First-principles data

| Crystal | Space group | Case | Functional | Remark | Result |
|---|---|---|---|---|---|
| MgSe8Zn7 | F-43m | bismuth on the magnesium site, atomically ordered alloy | r2SCAN with HSE06 band edges + a polaron self-interaction correction | such peaks were too low in GaN | emission peak energy for radiative hole capture in charge state 0 1.46 eV |
| AlOs | Pm-3m | indium diffusing by the vacancy mechanism, on the Al sublattice, in a pair with one Al vacancy | optB86b-vdW on r2SCAN geometries | not checked against measurements; in the lowest pair an atom of Os has filled the Al vacancy and left its own site empty | solute–vacancy binding energy (positive = attractive) 0.61 eV |
| bare Cu(111) surface | - | F atom (bonded to Si; one of 2 alike) of intact adsorbed SiF2, coverage 1.14 × 10¹⁴ cm⁻² | PBEsol ΔSCF on r2SCAN+rVV10 geometries | not checked against measurements | BE(F 1s) + Φ(adsorbate-free surface) − BE(F 1s, F bonded to Si in SiF2 gas) -2.78 eV |
| β-ZrF4(100) plus one ZrF4 formula unit | - | reaction Zr* + 4 F* + 3 H2O(g) → ZrF(OH)3(g) + 3 HF(g) at the added Zr atom (originally bonded to 6 F), 1.54 nm² surface cell | r2SCAN+rVV10 | this method missed its lab check on which materials etch | overall ΔE per removed atom 3.75 eV |
| the aqueous cleavage of the Sn-O bond of Sn(OH)3-OSn(OH)2CH3 (a cluster model of a tin-oxo resist) by F⁻ | - | 3 further explicit waters, etchant at 1 mol/L, a path on which the metal first binds the new group | LC-ωPBE-D3(BJ)/SMD//B3LYP-D4 | this method missed its lab check; includes the metal's uptake of water; the metal may hold too few waters; forms with a further bridge, which can be much lower, were left out | ΔG of the reactant complex vs. separated reactants (25 °C) -42.6 kJ mol⁻¹; G_rel(TS2) at 25 °C (Sn–O bond rupture, isolated reactants = 0) -19.0 kJ mol⁻¹; Gibbs free energy of the product complex relative to the separated reactants at 25 °C -37.4 kJ mol⁻¹ |
| shorted capacitor of wurtzite Al0.67Sc0.33N (0001) on Pt(111) and under Ti(0001) | - | 8 cation planes thick, ordered alloy with zigzag chains of the rarer cation, fcc Pt and hcp Ti strained to fit the film, single domain, at the top electrode | RPBE on r2SCAN+rVV10 geometries | the same calculation in r2SCAN+rVV10 missed its lab check; an electrode reconstructed; an interface reacted; includes any change in the interface's bonding | n-type SBH difference between polarization states (away from minus toward the electrode) 0.26 eV |
| aqueous cleavage of the Si-O bond of Si(OH)3-OPO(OH)2 (a cluster model of phosphosilicate glass) by HO2⁻ (keeping its O-O bond) | - | 3 additional explicit water molecules, 1 M etchant, associative mechanism | LC-ωPBE-D3(BJ)/SMD//B3LYP-D4 | this method missed its lab check; the change with temperature is unreliable | base-10 logarithm of the per-bond Eyring rate in s⁻¹ at 80 °C and an etchant concentration of 1 mol L⁻¹ 3.6 |
| amorphous indium-zinc oxide (5:1 In:Zn) | - | In atom (bonded to 6 O; to 5 O without the defect; 2.77 Å from the defect) at interstitial H (charge -1; as a hydroxyl; nearest metals In at 2.5 Å, In at 2.6 Å, In at 2.6 Å, In at 2.8 Å and In at 2.9 Å) | r2SCAN | not checked against measurements; a learned potential made the glass; it may ionize in a larger cell; metals trap two of the electrons, and in HSE06 such forms are almost never as stable as charge +1; without the cell's charged background, about 0.2 eV higher per unit of positive charge; with the core hole its sign may differ | initial-state In 1s core-level shift (CLS) from the mean In binding energy in the defect-free film 0.06 eV; initial-state indium 1s core-electron binding energy minus that of the same atom without the defect 0.08 eV |
| anatase TiO2 with 1 Nd for Ti and 1 interstitial H in 16 formula units | - | lowest arrangement found, stress-free, space group Pm | HSE06 on r2SCAN+rVV10 geometries | not checked against measurements; 4f levels left out | calculated band gap E_g 3.61 eV |
| CTi | Fm-3m | interstitial fluorine diffusion, stable configuration: substitutional F on the C sublattice plus the ejected C atom | r2SCAN + harmonic transition-state theory | not checked against measurements; one saddle of the network is mostly a move of host atoms, with an assumed prefactor; a lower path may have been missed; most of the impurity would be trapped at vacancies, so a measured diffusivity would be lower | base-10 logarithm of the diffusivity D (m²/s) at 100 °C -69.6; base-10 logarithm of the diffusivity D (m²/s) at 400 °C -41.2; base-10 logarithm of the diffusivity D (m²/s) at 800 °C -28.0; effective activation energy of diffusivity, −k_B d(ln D)/d(1/T), at 400 °C 4.72 eV; common logarithm of the diffusion frequency factor D₀ in m²/s at 400 °C -5.8 |
| amorphous InGaZnO4 with a low mass density of 5.24 g cm⁻³ | - | O atom (bonded to 1 In, 1 Ga and 2 Zn; to 2 In, 1 Ga and 1 Zn without the defect; 3.13 Å from the defect) at an O vacancy (charge +2; the missing O was bonded to 1 In, 1 Ga and 1 Zn; nearest metals Zn at 1.8 Å, In at 2.3 Å, Ga at 2.5 Å, Ga at 3.5 Å and In at 4.0 Å) | r2SCAN | such values missed their lab check; a learned potential made the glass; includes a lasting rearrangement of the glass | ¹⁷O quadrupolar coupling constant C_Q -2.67 MHz; electric-field-gradient (EFG) asymmetry η 0.13 |
| cyclo[CCHCHCHCH] adsorbed on Si-terminated NbSi2(10-12) precovered with 15.6 Si per nm² | - | surface cell area 1.53 nm² | rev-vdW-DF2 | the surface itself rearranges; the layer rearranges into a lower form than its reference; the layer has a lower arrangement that the search missed; the layer is metastable | shortest C–Si bond length between adsorbate and surface 1.86 Å; d_max(C-C) within the adsorbate 1.51 Å; longest intra-adsorbate C-H bond length 1.10 Å |
| amorphous oxide with a metal composition of In:Ga:Zn = 2:1:3 | - | In atom (bonded to 6 O at 2.09 to 2.36 Å), quenched sample no. 5, free of defects | LAK on r2SCAN geometries | such values missed their lab check, which had only other elements; a learned potential made the glass | ¹¹⁵In NMR quadrupolar coupling parameter C_Q -206 MHz |
| 2H-AlN | - | interstitial hydrogen adjacent to a nitrogen monovacancy, charge -1, C1 but nearly Cs symmetry, atom: the defect's H, with 3 Al as neighbours | r2SCAN | - | Einstein frequency along the stiffest axis (all other atoms fixed) 2137 1/cm; Einstein wavenumber along the intermediate principal axis (all other atoms fixed) 1258 1/cm; Einstein wavenumber along the softest principal axis (all other atoms fixed) 1110 1/cm |
| the transition state of the gas-phase protolysis Ru(Me-amd)2(CO)2 + HCl → Ru(Me-amd)Cl(CO)2 + HMe-amd | - | singlet path, step 2 of 2; HMe-amd: N,N'-dimethylacetamidine, Me-amd: N,N'-dimethylacetamidinate | ωB97X-D3(BJ) | - | absolute frequency of the imaginary mode 104 1/cm; Hirshfeld charge of the first reactant fragment 0.42 e |
| anatase TiO2 | I41/amd | Cr on Ti's site, charge +1, spin 1/2, about Cs symmetry, nucleus: O with 3 Ti at 1.92 to 2.00 Å, 4.1 Å from the atom with the most spin, mean of 2 alike | HSE06 | - | isotropic hyperfine interaction with the oxygen-17 nucleus 0.67 MHz; A_dip(¹⁷O) (A∥ = A_iso + 2A_dip) 0.47 MHz; ¹⁷O NQCC -1.22 MHz; EFG asymmetry (V_xx − V_yy)/V_zz 0.66; N↑ − N↓ in the atom's Voronoi cell -0.003 electrons; site-projected net spin of p character (PAW sphere) -0.003 electrons |
| amorphous In-Ga-Zn oxide (In:Ga:Zn = 2:1:2) | - | O atom (bonded to 3 In and 1 Ga; 3.15 Å from the defect) at an O vacancy holding two H (charge +2; as one H on metal and a hydroxyl; the missing O was bonded to 1 In, 1 Ga and 1 Zn; nearest metals Ga at 1.7 Å, In at 2.3 Å, Zn at 2.4 Å, In at 3.3 Å and Zn at 3.4 Å) | r2SCAN | not checked against measurements; a learned potential made the glass; without the cell's charged background, about 0.2 eV higher per unit of positive charge; with the core hole its sign may differ | initial-state O 1s core-level shift (CLS) from the mean O binding energy in the defect-free film 0.49 eV; initial-state oxygen 1s core-electron binding energy minus that of the same atom without the defect 0.47 eV |
| rhombohedral perovskite AlLaO3 | - | nickel on the aluminum site, lowest formation energy configuration for each q | r2SCAN | rough, as the host's stress is far from linear; not checked against measurements | relaxation volume for q = -1, E_F at the VBM 7.0 Å³; relaxation volume in charge state -1 with the Fermi level at the conduction band minimum 8.0 Å³ |
| α-cristobalite SiO2(101) slab bearing 4.9 single silanols (≡Si-OH) per square nanometer of surface | - | band of the Hf-Cl stretch of Cl bonded to Hf (one mode per cell) at the reacting site after the step La-O-H* + HfCl4 → La-O-HfCl3* + HCl (earlier: LaCp3 binds at O-H and loses Cp as CpH, then H2O replaces the grafted group's Cp with OH, releasing CpH (twice)), cell area 1.6 nm² | r2SCAN+rVV10 | the product may have lower forms | mean internuclear distance r of the bonds taking part in the stretch 2.364 Å; longitudinal interatomic force constant (Cartesian IFC) of the bond 12.6 eV/Å² |
| gaseous InCl(NEt2) | - | name: chloro(diethylamido)indium | binary-encounter-Bethe (BEB) theory on G0W0 levels//ωB97X-D3(BJ) | not checked against measurements | electron energy at the peak of the ionisation cross section 71 eV |
| clean monoclinic HfO2(-111) surface | - | one impact of a neutral 25 eV N atom, at normal incidence, lateral offsets 0.80 Å from O (1.2 Å down from the top) and 1.59 Å from Hf (1.2 Å down from the top), surface at 0 K, at F_max on the projectile | r2SCAN molecular dynamics | the total energy wasn't well conserved; one trajectory, not a mean | projectile's kinetic energy 13.86 eV |
| perovskite-type BaTiO3 in which yttrium replaces 1 of the titanium atoms and fluorine replaces 1 of the oxygen atoms in 8 formula units | - | zero-stress geometry in P1, lowest-energy atomic arrangement found, axes chosen so that a_pc ≤ b_pc ≤ c_pc | LDA | not checked against measurements; includes local shifts around the defects | avg. Ti polar shift ∥ a 0.089 Å; average polar shift of Ti in the b direction 0.127 Å |
| a Ga vacancy near the interface of Al2O3 on As-terminated In0.5Ga0.5As(001) | - | 5.4 Å into the In0.5Ga0.5As from interface 1, the upper As-terminated (001) face of In0.5Ga0.5As against Al2O3, at a site bonded to 4 As, Fermi level at the VBM of In0.5Ga0.5As, against α-Ga | r2SCAN | one site in one model; the defect moves or rebonds away from this site; not checked against measurements | E_f (q = +3) 3.08 eV; E_f (q = +2) 2.95 eV; E_f (q = +1) 2.46 eV |
| H/Si(110) (initially one H atop each surface Si) with 4.8 × 10¹⁴ cm⁻² of the H replaced by F | - | recoil ejection of F from the surface, 1.25 nm² slab at 0 K, F launched at 7.096 eV along the outward normal from 0.01 Å below the top atom, 1 bond to substrate Si, single run | r2SCAN molecular dynamics | - | restoring force on the fluorine atom at t = 6.57 fs 3.64 eV/Å; restoring force on the fluorine atom at t = 14.18 fs 3.10 eV/Å; restoring force on the fluorine atom at t = 23.05 fs 2.43 eV/Å; restoring force on the fluorine atom at t = 33.55 fs 1.44 eV/Å; restoring force on the fluorine atom at t = 47.05 fs 0.80 eV/Å; restoring force on the fluorine atom at t = 63.55 fs 0.39 eV/Å |